Calculations on a neutral Sc-site vacancy (VSc) (13-fold site) in Sc$_{2}$CS [#160] (28-site supercell, all Δμ = 0 relative to the elemental phases) with DFT (PBEsol) yield an energy of formation of 5.56 eV. With MACE-MPA-0+D3(BJ) (machine-learned potential), we obtain for a neutral Mo-site vacancy (VMo) in WMoSe$_{4}$ [#187] (24-atom supercell at -1.6% equibiaxial strain parallel to (0001), pure elements as reservoirs) an energy of formation of 3.79 eV. With MACE-MPA-0 (machine-learned potential), we obtain for a neutral Co-site vacancy (VCo) in LiSr$_{2}$CoN$_{2}$ [#136] (24-site supercell, all Δμ = 0 relative to the elemental phases) an energy of formation of 1.35 eV. Calculations on a neutral Nb-site vacancy (VNb) in perovskite-type rubidium niobate [#38] (30-site supercell, all Δμ = 0 relative to the elemental phases) with DFT (PBEsol) yield an energy of formation of 12.68 eV. Calculations on a neutral Bi vacancy (7-fold site) in Sc2GaBi3 [P-6m2] (24-atom cell, from the pure elements) with PET-MAD-S 1.6 (machine-learned potential) yield an energy of formation of 0.97 eV. With DFT (PBEsol), we obtain for a neutral Pb-site vacancy (VPb) in cotunnite (lead chloride) (Cl-rich limit, 24-atom supercell) an energy of formation of 0.54 eV. With PET-OMat-S (machine-learned potential), we obtain for a neutral Au vacancy defect (Vac_Au) in KRb2Au3Sb2 [R-3m] (relative to the pure elements, supercell of 32 atoms) an energy of formation of 0.78 eV. Calculations on a neutral P interstitial in TaNb5AsP5 [Cm] (36-atom cell, from the pure elements) with SevenNet-l3i5 (machine-learned potential) yield an energy of formation of 2.44 eV. With PET-OMat-S (machine-learned potential), we obtain for a neutral Al-on-Y antisite defect (AlY) in YAl$_{2}$N$_{3}$ [#164] (24-site supercell, all Δμ = 0 relative to the elemental phases) an energy of formation of 0.68 eV. With PET-OMat-S (machine-learned potential), we obtain for a neutral Se-site vacancy (v$_{Se}$) in MoVS$_{3}$Se [#156] (24-site supercell, all Δμ = 0 relative to the elemental phases) (remark: doubtful: it includes the strain energy of another functional's geometry) an energy of formation of 2.42 eV. With PET-OMat-S (machine-learned potential), we obtain for a neutral Mg vacancy (next to 2 Se and 2 Te) in Mg3SeTe2 [I-4m2] (30-atom cell, from the pure elements) an energy of formation of 3.90 eV. With PBEsol+D3(BJ), we obtain for a neutral O-site vacancy (VO) (site 2 of 8) in Si$_{3}$GeO$_{8}$ [#1] (24-site supercell, all Δμ = 0 relative to the elemental phases) (remark: doubtful: it includes the strain energy of another functional's geometry) an energy of formation of 4.28 eV. With DFT-LDA, we obtain for a neutral Al-site vacancy (VAl) in S-phase MgCuAl$_{2}$ (32-site supercell, all Δμ = 0 relative to the elemental phases) (remark: doubtful: it includes the strain energy of another functional's geometry) an energy of formation of 1.94 eV. Calculations on a neutral Ge-on-Mo antisite in MoGeSi [I4mm] (27-atom cell, from the pure elements) with MACE-MPA-0 (machine-learned potential) yield an energy of formation of 3.64 eV. With r²SCAN+D3(BJ), we obtain for a neutral S-site vacancy (VS) (site 6 of 7) in Ta$_{3}$NbS$_{7}$Se [#156] (36-site supercell, all Δμ = 0 relative to the elemental phases) an energy of formation of 2.81 eV. With PET-OMat-S (machine-learned potential), we obtain for a neutral B-site vacancy (VB) in zinc blende boron phosphide (B-rich limit, 54-atom supercell) an energy of formation of 3.67 eV. Calculations on a neutral Ta-on-Ru antisite defect (TaRu) (next to 2 Nb and 6 Ti) in Ti$_{4}$TaNbRu$_{6}$ [#107] (24-site supercell, all Δμ = 0 relative to the elemental phases) with PET-MAD-S 1.6 (machine-learned potential) yield an energy of formation of 1.34 eV. With PBE+D3(BJ), we obtain for a neutral Te-on-S antisite defect (TeS) in Ga$_{4}$Te$_{3}$S [#156] (32-atom supercell at -2% equibiaxial strain parallel to (0001), pure elements as reservoirs) an energy of formation of 0.57 eV. Calculations on neutral interstitial Li (Li$_{i}$) in cubic perovskite strontium titanate (40-site supercell, all Δμ = 0 relative to the elemental phases) with DFT (PBE) (remark: doubtful: it includes the strain energy of another functional's geometry) yield an energy of formation of 1.12 eV. With SevenNet-l3i5 (machine-learned potential), we obtain for neutral interstitial F (F$_{i}$) in Y$_{3}$LuO$_{6}$ [#146] (30-site supercell, all Δμ = 0 relative to the elemental phases) an energy of formation of -1.34 eV. Calculations on a neutral O-site vacancy (VO) (site 4 of 5) in KLi$_{4}$NbO$_{5}$ [#2] (44-site supercell, all Δμ = 0 relative to the elemental phases) with MACE-MPA-0 (machine-learned potential) yield an energy of formation of 5.47 eV. Calculations on a neutral native Al interstitial (Al$_{i}$) in Ga$_{2}$Al$_{2}$P$_{3}$Sb [#160] (32-site supercell, all Δμ = 0 relative to the elemental phases) with PW91 (remark: doubtful: it includes the strain energy of another functional's geometry) yield an energy of formation of 2.17 eV. Calculations on a neutral Al-on-Pt antisite in B20 AlPt [P213] (32-atom cell, Pt-rich) with MACE-MPA-0 (machine-learned potential) yield an energy of formation of 4.31 eV. With r²SCAN+rVV10, we obtain for a neutral Ta-site vacancy (VTa) in TaWSe$_{4}$ [#187] (24-site supercell, all Δμ = 0 relative to the elemental phases) (remark: doubtful: it includes the strain energy of another functional's geometry) an energy of formation of 4.00 eV. Calculations on a neutral Te-on-P antisite defect (TeP) (3-fold site) in P$_{4}$Te$_{3}$ [#166] (Te-rich limit, 28-atom supercell) with PET-OMat-S (machine-learned potential) (remark: doubtful: it includes the strain energy of another functional's geometry) yield an energy of formation of 0.68 eV. With DFT-LDA, we obtain for a neutral native Se interstitial (Se$_{i}$) in Hf$_{4}$Se$_{3}$Te$_{5}$ [#156] (36-site supercell, all Δμ = 0 relative to the elemental phases) (remark: doubtful: it includes the strain energy of another functional's geometry) an energy of formation of 1.50 eV. Calculations on a neutral native Hf interstitial (Hf$_{i}$) in hafnium titanate [#26] (24-site supercell, all Δμ = 0 relative to the elemental phases) with r2SCAN meta-GGA yield an energy of formation of 0.99 eV. Calculations on a neutral Cd-on-Na antisite (site 1 of 2) in Na3Li3CdBr8 [C2/m] (30-atom cell, from the pure elements) with r2SCAN meta-GGA yield an energy of formation of 3.57 eV. Calculations on a neutral Hf vacancy in a sheet of HfTiTe4 (36-atom cell, from the pure elements) with SevenNet-0 (machine-learned potential) yield an energy of formation of 2.94 eV. Calculations on a neutral Mo-site vacancy (VMo) in molybdenum tetraboride [#71] (B-rich limit, 25-atom supercell) with DFT (PBE) yield an energy of formation of 3.96 eV. With PET-OMat-S (machine-learned potential), we obtain for a neutral Te-on-Zn antisite in ZnGe2SiTe2 [R3m] (24-atom cell, from the pure elements) (remark: doubtful: it includes the strain energy of another functional's geometry) an energy of formation of 1.26 eV. Calculations on a neutral Ga-on-Al antisite defect (GaAl) (next to 12 Al) in GaAl$_{7}$ [#65] (Ga-rich limit, 32-atom supercell) with DFT (PBEsol) yield an energy of formation of 0.10 eV.